Simulation summary

crystal, symmetry, functional, maximum on-site magnetic moment [μ_B], saturation magnetic polarisation Js [T], energy gain of the FM state over the most stable alternative spin configuration [meV per magnetic atom]
orthorhombic Mn₃Tl₂Se₄, Ibam, DFT-r2SCAN, 4.19, 0.00, -265
monoclinic PdFeRa₂O₆, C2/m, r²SCAN+U, 3.28, 0.00, -3